Calculated properties

formula & space group & method & result \\
\hline
AuCu3-type ThIn3 & - & DFT-r2SCAN & interband ε2 (3 eV) 7.2; interband ε2 (5 eV) 11 \\
HgZnO2 & I-42d & DFT-r2SCAN & interband ε2 (0.5 eV) 6.2; interband ε2 (0.75 eV) 5.1; interband ε2 (1 eV) 4.4; interband ε2 (1.25 eV) 3.7; interband ε2 (1.5 eV) 3.3; interband ε2 (2 eV) 2.8 \\
ordered Ba0.5Sr0.5Pd5 & Pmmm & DFT-r2SCAN & interband ε2 (0.5 eV) 38; interband ε2 (0.75 eV) 36; interband ε2 (1 eV) 33; interband ε2 (1.25 eV) 36; interband ε2 (1.5 eV) 30; interband ε2 (2 eV) 16 \\
SbSe & P-3m1 & r2SCAN+rVV10 & interband ε2 (0.5 eV) 13; interband ε2 (0.75 eV) 14; interband ε2 (1 eV) 14; interband ε2 (1.25 eV) 17; interband ε2 (1.5 eV) 19; interband ε2 (2 eV) 31 \\